Relaxed structures from a DFT study of the aqueous equilibrium [Mo(H2O)6]³⁺ + SO4²⁻ ⇌ [Mo(SO4)(H2O)5]⁺ + H2O; ligand, in any protonation state: sulfate

They can include metastable forms and fragments. Learned potentials proposed many of the starting structures.

A dissolved species (10 H, 1 Mo, 9 O and 1 S atoms, charge +1, quartet), relaxed in B3LYP-D4 in a continuum of water:
21
pbc="F F F"
Mo -0.062 -0.035 -0.491
O 0.774 1.253 0.891
S 0.742 1.102 2.432
O -0.688 1.058 2.818
O 1.405 -0.186 2.742
O 1.44 2.242 3
O 0.735 -1.649 0.662
O -0.96 -1.412 -1.9
O -1.842 0.04 0.687
O -0.804 1.644 -1.622
O 1.728 0.024 -1.689
H 1.06 -1.295 1.544
H -1.439 -1.036 -2.659
H -1.733 1.896 -1.479
H 2.04 -0.812 -2.077
H -1.615 0.395 1.598
H -2.343 -0.785 0.808
H 2.506 0.445 -1.282
H -0.66 1.646 -2.585
H -0.42 -2.143 -2.25
H 0.137 -2.392 0.853

A dissolved species (10 H, 1 Mo, 9 O and 1 S atoms, charge +1, quartet), relaxed in B3LYP-D4 in a continuum of water:
21
pbc="F F F"
Mo 0.263 0.433 0.135
O -1.733 -0.09 0.092
S -2.321 -1.455 -0.346
O -3.765 -1.371 -0.22
O -1.729 -2.475 0.552
O -1.88 -1.672 -1.744
O -0.014 1.366 2.057
O 2.351 1.006 0.214
O 0.43 -0.414 -1.818
O 0.637 -1.451 1.068
O -0.187 2.333 -0.781
H -0.748 1.031 2.603
H 0.758 1.436 2.646
H 2.757 1.356 -0.598
H 2.986 0.371 0.589
H 1.215 -0.957 -2.006
H -0.38 -0.979 -2
H -0.176 -2.034 0.97
H 1.398 -1.961 0.742
H -0.089 2.394 -1.747
H 0.228 3.131 -0.408

A dissolved species (10 H, 1 Mo, 9 O and 1 S atoms, charge +1, quartet), relaxed in B3LYP-D4 in a continuum of water:
21
pbc="F F F"
Mo -0.307 0.154 0.327
O 0.139 -1.459 -0.887
S 1.109 -1.462 -2.093
O 0.577 -0.474 -3.061
O 2.427 -1.023 -1.577
O 1.139 -2.812 -2.631
O -2.418 -0.257 0.166
O -0.763 1.861 1.578
O -0.232 -1.113 2.065
O 1.787 0.574 0.412
O -0.473 1.326 -1.452
H -0.098 0.814 -2.23
H -2.973 0.423 -0.253
H -2.89 -0.548 0.966
H -0.113 2.129 2.252
H -1.637 1.897 2.005
H 0.049 -0.718 2.909
H 0.254 -1.951 1.976
H 2.253 0.014 -0.279
H 2.232 0.418 1.263
H -0.062 2.207 -1.454

A dissolved species (10 H, 1 Mo, 9 O and 1 S atoms, charge +1, quartet), relaxed in B3LYP-D4 in a continuum of water:
21
pbc="F F F"
Mo -0.091 -0.456 0.008
O 0.781 1.018 -1.148
S 0.612 2.546 -0.97
O -0.835 2.83 -1.124
O 1.421 3.2 -1.985
O 1.059 2.863 0.407
O 0.469 0.67 1.736
O -0.693 -1.54 -1.757
O 1.752 -1.563 0.013
O -1.031 -1.981 1.226
O -1.916 0.645 -0.129
H 0.777 1.579 1.442
H 1.17 0.29 2.294
H -1.641 -1.726 -1.871
H -0.22 -2.364 -1.97
H 2.582 -1.053 0.019
H 1.856 -2.271 0.674
H -1.205 -2.85 0.823
H -0.683 -2.152 2.118
H -1.727 1.562 -0.491
H -2.437 0.752 0.685

A dissolved species with 12 outer waters (34 H, 1 Mo, 21 O and 1 S atoms, charge +1, quartet), relaxed in B3LYP-D4 in a continuum of water:
57
pbc="F F F"
Mo -0.502 0.275 -0.262
O 0.506 1.121 -1.916
S 0.66 2.63 -2.193
O -0.686 3.225 -2.171
O 1.307 2.767 -3.498
O 1.499 3.181 -1.101
O 0.14 1.938 0.927
O -1.155 -1.305 -1.522
O 1.206 -0.795 0.399
O -1.533 -0.515 1.409
O -2.219 1.398 -0.866
H 0.819 2.498 0.488
H 0.404 1.721 1.864
H -2.068 -1.68 -1.434
H -0.503 -2.03 -1.759
H 2.138 -0.608 0.089
H 1.149 -1.74 0.683
H -2.5 -0.75 1.392
H -1.067 -0.97 2.16
H -1.914 2.205 -1.345
H -2.817 1.677 -0.099
O 0.411 1.155 3.436
H 1.091 1.444 4.063
H 0.391 0.172 3.477
O -3.725 -2.149 -1.296
H -4.252 -1.805 -2.036
H -3.858 -3.111 -1.319
O 3.661 -0.357 -0.452
H 4.398 -0.749 0.039
H 3.901 0.596 -0.632
O 4.132 2.175 -1.173
H 4.179 1.979 -2.137
H 3.247 2.59 -1.07
O 0.738 -3 -2.222
H 1.121 -3.411 -1.431
H 1.381 -2.288 -2.477
O -2.168 2.315 3.404
H -2.621 2.082 4.228
H -1.287 1.886 3.468
O 1.043 -3.282 1.427
H 1.872 -3.78 1.516
H 0.401 -3.911 1.061
O -0.037 -1.589 3.335
H -0.445 -2.034 4.094
H 0.42 -2.288 2.815
O 3.766 1.475 -3.882
H 3.45 0.569 -3.696
H 2.936 1.998 -3.855
O -4.136 -0.946 1.141
H -4.131 -1.418 0.274
H -4.619 -1.515 1.758
O -3.77 1.858 1.188
H -3.19 1.994 1.976
H -4.067 0.926 1.253
O 2.324 -0.841 -2.841
H 1.659 -0.153 -2.619
H 2.918 -0.828 -2.059

A dissolved species with 12 outer waters (34 H, 1 Mo, 21 O and 1 S atoms, charge +1, quartet), relaxed in B3LYP-D4 in a continuum of water:
57
pbc="F F F"
Mo -0.551 0.059 -0.301
O 0.142 1.992 -0.723
S -0.046 3.249 0.121
O -1.503 3.479 0.262
O 0.623 4.344 -0.581
O 0.557 2.99 1.451
O -0.27 0.409 1.797
O -0.848 -0.267 -2.396
O 1.444 -0.637 -0.463
O -1.347 -1.858 0.154
O -2.527 0.926 -0.133
H 0.113 1.303 1.96
H 0.29 -0.268 2.284
H -1.807 -0.253 -2.637
H -0.473 -1.137 -2.736
H 2.111 -0.021 -0.876
H 1.632 -1.572 -0.745
H -1.943 -2.299 -0.521
H -0.757 -2.541 0.574
H -2.417 1.907 -0.106
H -3.008 0.703 0.732
O -3.711 0.605 2.163
H -3.365 1.467 2.515
H -3.284 -0.08 2.7
O -3.048 -2.835 -1.622
H -2.606 -3.305 -2.345
H -3.341 -1.981 -2.015
O 3.625 -0.396 2.596
H 4.182 -0.911 1.993
H 3.466 0.468 2.128
O -3.551 -0.239 -2.442
H -4.193 0.203 -3.019
H -3.476 0.306 -1.629
O 3.204 1.955 1.306
H 3.263 1.697 0.359
H 2.298 2.319 1.405
O 0.206 -2.534 -3.236
H -0.458 -3.206 -3.452
H 0.709 -2.899 -2.47
O 3.212 1.13 -1.364
H 2.923 1.942 -1.861
H 4.046 0.845 -1.767
O 1.692 -3.228 -1.035
H 1.298 -3.505 -0.17
H 2.561 -3.652 -1.093
O 2.428 3.45 -2.523
H 1.77 3.801 -1.881
H 1.936 3.34 -3.351
O 0.416 -3.474 1.337
H 0.151 -4.267 1.828
H 0.765 -2.827 2.004
O 1.209 -1.446 2.956
H 2.145 -1.106 2.844
H 1.075 -1.554 3.91
O -2.709 3.071 2.759
H -2.019 3.08 3.44
H -2.235 3.26 1.918
